Simulation summary

Compound & Space group & Method & Remark & Result \\
\hline
VIr$_{5}$Al$_{4}$ & No. 123 & r²SCAN & - & volume per atom 13.5 A^3/atom \\
Ru$_{3}$Al$_{2}$Si$_{3}$ & No. 2 & r²SCAN & - & NN Ru–Si separation 2.33 Å; NN Ru–Al separation 2.49 Å \\
ScFe$_{2}$Pd$_{8}$ & No. 12 & r²SCAN & - & NN Fe–Pd separation 2.60 Å; NN Sc–Pd separation 2.70 Å \\
Na2UZr2Se6 & C2/m & r2SCAN+rVV10 & - & maximum integrated spin magnetization within an atomic sphere 2.40 μ_B \\
ordered Hg$_{0.5}$Cd$_{0.5}$S & No. 11 & r2SCAN+rVV10 & elastically unstable & second-order elastic constant C$_{11}$ 43.9 GPa; second-order elastic constant C$_{12}$ 24.7 GPa; second-order elastic constant C$_{13}$ 12.1 GPa; second-order elastic constant C$_{22}$ 57.9 GPa; second-order elastic constant C$_{23}$ -7.8 GPa; second-order elastic constant C$_{33}$ 26.5 GPa \\
Sc$_{2}$Cu & No. 62 & r²SCAN & - & unscreened Drude plasma energy 1.88 eV; lowest bare plasma energy over all polarisations 1.70 eV; first (lowest) plasmon energy 13.02 eV; quasi-static Q$_{LSPR}$ (−ε$_{1}$/ε$_{2}$) at 633 nm 0.09; α$_{s}$ (opaque sample) 47 %; luminous transmittance T$_{lum}$ for a 10 nm thin film 33 % \\
Ca$_{2}$CuSn$_{6}$ & No. 38 & r²SCAN & - & plasma frequency ω$_{p}$ 4.74 eV; RMS Fermi velocity 8.19 ×10⁵ m/s; ρλ 19.4 ×10⁻¹⁶ Ω m²; lowest Drude plasma frequency 2.16 eV; maximum plasma energy ħω_p 5.82 eV; ρλ along the most favorable axis 13.2 ×10⁻¹⁶ Ω m² \\
C$_{17}$H$_{11}$N$_{5}$O$_{2}$ & No. 2 & r2SCAN+rVV10 & - & formation energy relative to the convex hull 351 meV per atom; atomization energy per atom 5.28 eV per atom; density 1.59 g/cm³ \\
Hf3Mn2Al & P4/mmm & r²SCAN & - & average Bader volume of Hf 15.2 Å^3; average Bader volume of Mn 17.5 Å^3; average Bader volume of Al 19.4 Å^3 \\
Ca2RhP & R3m & r2SCAN+rVV10 & - & NN Rh–P separation 2.33 Å; NN Ca–P separation 3.00 Å; NN Ca–Rh separation 3.00 Å \\
Sc$_{6}$Ni$_{5}$Zn & No. 65 & r²SCAN & - & resistivity × MFP, worst axis 9.92 ×10⁻¹⁶ Ω m² \\
ScI$_{4}$ & No. 2 & r2SCAN+rVV10 & - & E$_{form}$ -1.09 eV per atom \\